Calculated properties

Compound & Symmetry & Functional & Calculated band gap [eV] \\
\hline
CsCrS$_{2}$ & No. 166 & HSE06 & 2.43 \\